Computed values

tetragonal francium silver fluoride FrAgF3 in I4/mcm, No. 140 | r²SCAN | mean Bader charge (Fr) 0.94 e | mean Bader charge (Ag) 1.21 e | mean Bader charge (F) -0.72 e
Mn2NbV3(PO4)6 in P1 | r²SCAN+U | mean Bader charge (Mn) 1.63 e | mean Bader charge (Nb) 2.98 e | mean Bader charge (V) 2.08 e | mean Bader charge (P) 3.90 e | mean Bader charge (O) -1.50 e
cubic Cs2RuCl6 (caesium hexachlororuthenate(IV)) in Fm-3m, No. 225 | r²SCAN+rVV10 | mean Bader charge (Cs) 0.87 e | mean Bader charge (Ru) 1.43 e | mean Bader charge (Cl) -0.53 e
KCu2TcBr8 in P-1 | r²SCAN+U+rVV10 | mean Bader charge (K) 0.87 e | mean Bader charge (Cu) 0.67 e | mean Bader charge (Tc) 1.41 e | mean Bader charge (Br) -0.45 e
rhombohedral Ba-Pd-Al compound Ba2PdAl2 in R-3m, No. 166 | r²SCAN | mean Bader charge (Ba) 0.72 e | mean Bader charge (Pd) -2.83 e | mean Bader charge (Al) 0.72 e
ZrOsAs in P-62m | r²SCAN | mean Bader charge (Zr) 1.62 e | mean Bader charge (Os) -0.78 e | mean Bader charge (As) -0.84 e
triclinic C12H20Cl2N2OPt in P-1, No. 2 | r²SCAN+rVV10 | mean Bader charge (N) -1.05 e | mean Bader charge (H) 0.10 e | mean Bader charge (Pt) 0.63 e | mean Bader charge (C) 0.15 e | mean Bader charge (O) -1.16 e | mean Bader charge (Cl) -0.56 e
orthorhombic gadolinium iridium germanide GdIrGe2 in Immm, No. 71 | r²SCAN | mean Bader charge (Gd) 1.62 e | mean Bader charge (Ir) -1.34 e | mean Bader charge (Ge) -0.14 e
trigonal MgCoTeO6 in P-31c, No. 163 | r²SCAN+U | mean Bader charge (Mg) 1.79 e | mean Bader charge (Co) 1.71 e | mean Bader charge (Te) 3.44 e | mean Bader charge (O) -1.16 e
orthorhombic barium lead gallium oxide BaPbGa4O8 in Imm2, No. 44 | r²SCAN | mean Bader charge (Ba) 1.67 e | mean Bader charge (Pb) 1.45 e | mean Bader charge (Ga) 1.91 e | mean Bader charge (O) -1.34 e
hexagonal yttrium cobalt aluminum silicide Y3CoAl3Si2 in P-62m, No. 189 | r²SCAN | mean Bader charge (Y) 1.56 e | mean Bader charge (Co) -2.48 e | mean Bader charge (Al) 0.82 e | mean Bader charge (Si) -2.33 e
cubic SrTcO3 | r²SCAN | mean Bader charge (Sr) 1.64 e | mean Bader charge (Tc) 2.11 e | mean Bader charge (O) -1.25 e
cubic Zr-Nb-W compound ZrNbW4 in F-43m, No. 216 | r²SCAN | mean Bader charge (Zr) 1.60 e | mean Bader charge (Nb) 1.00 e | mean Bader charge (W) -0.65 e
tetragonal strontium gold gallium germanide Sr2Au4GaGe3 in P-4m2, No. 115 | r²SCAN | mean Bader charge (Sr) 1.44 e | mean Bader charge (Au) -0.89 e | mean Bader charge (Ga) 0.39 e | mean Bader charge (Ge) 0.09 e
orthorhombic niobium silicide NbSi in P2_12_12_1, No. 19 | r²SCAN | mean Bader charge (Nb) 0.84 e | mean Bader charge (Si) -0.84 e
cubic barium ruthenium oxide Ba2Ru3O9 in I23, No. 197 | r²SCAN | mean Bader charge (Ba) 1.65 e | mean Bader charge (Ru) 2.02 e | mean Bader charge (O) -1.04 e
monoclinic BiCuGe2S6 in C2/c, No. 15 | r²SCAN | mean Bader charge (Bi) 1.43 e | mean Bader charge (Cu) 0.57 e | mean Bader charge (Ge) 1.40 e | mean Bader charge (S) -0.80 e
monoclinic C10H4O2S2 in P2_1/c, No. 14 | r²SCAN+rVV10 | mean Bader charge (C) 0.10 e | mean Bader charge (H) 0.14 e | mean Bader charge (O) -1.18 e | mean Bader charge (S) 0.38 e
C24H36N2NiO8 in P1 | r²SCAN+rVV10 | mean Bader charge (N) -1.06 e | mean Bader charge (H) 0.15 e | mean Bader charge (Ni) 1.27 e | mean Bader charge (C) 0.23 e | mean Bader charge (O) -1.24 e
Pd3Ge in I4/mcm | r²SCAN | mean Bader charge (Pd) -0.19 e | mean Bader charge (Ge) 0.56 e
triclinic C13H14BN3O in P1, No. 1 | r²SCAN+rVV10 | mean Bader charge (C) 0.15 e | mean Bader charge (H) 0.07 e | mean Bader charge (B) 2.25 e | mean Bader charge (O) -1.33 e | mean Bader charge (N) -1.30 e
monoclinic iron iridium phosphide Fe3IrP8 in P2/m, No. 10 | r²SCAN | mean Bader charge (Fe) 0.38 e | mean Bader charge (Ir) -0.11 e | mean Bader charge (P) -0.13 e
monoclinic radium bismuth fluoride RaBi2F8 in C2/m, No. 12 | r²SCAN | mean Bader charge (Ra) 1.79 e | mean Bader charge (Bi) 2.28 e | mean Bader charge (F) -0.79 e
tetragonal sodium indium iodide NaIn4I5 in I4/m, No. 87 | r²SCAN+rVV10 | mean Bader charge (Na) 0.87 e | mean Bader charge (In) 0.63 e | mean Bader charge (I) -0.67 e
rhombohedral nickel indium titanium oxide NiIn2TiO6 in R3, No. 146 | r²SCAN+U | mean Bader charge (Ni) 1.35 e | mean Bader charge (In) 1.97 e | mean Bader charge (Ti) 2.38 e | mean Bader charge (O) -1.28 e
tetragonal ytterbium platinum silicide YbPt2Si2 in I4/mmm, No. 139 | r²SCAN | mean Bader charge (Yb) 1.52 e | mean Bader charge (Pt) -1.34 e | mean Bader charge (Si) 0.57 e
tetragonal yttrium aluminum silicide YAlSi in I4_1md, No. 109 | r²SCAN | mean Bader charge (Y) 1.56 e | mean Bader charge (Al) 1.12 e | mean Bader charge (Si) -2.69 e
trigonal calcium lead cadmium bromide CaPbCdBr6 in P-31c, No. 163 | r²SCAN+rVV10 | mean Bader charge (Ca) 1.56 e | mean Bader charge (Pb) 1.25 e | mean Bader charge (Cd) 1.10 e | mean Bader charge (Br) -0.65 e
cubic calcium manganese silicide Ca3Mn4Si4 in I-43m, No. 217 | r²SCAN | mean Bader charge (Ca) 1.39 e | mean Bader charge (Mn) 0.26 e | mean Bader charge (Si) -1.30 e
cubic In-Ga-Sn compound In2GaSn in Fm-3m, No. 225 | r²SCAN | mean Bader charge (In) 0.12 e | mean Bader charge (Ga) -0.08 e | mean Bader charge (Sn) -0.16 e
triclinic ZnCl2·3H2O in P-1, No. 2 | r²SCAN+rVV10 | mean Bader charge (Zn) 1.32 e | mean Bader charge (O) -1.22 e | mean Bader charge (H) 0.62 e | mean Bader charge (Cl) -0.68 e
hexagonal Sc-Zn compound Sc3Zn in P6_3/mmc, No. 194 | r²SCAN | mean Bader charge (Sc) 0.97 e | mean Bader charge (Zn) -2.42 e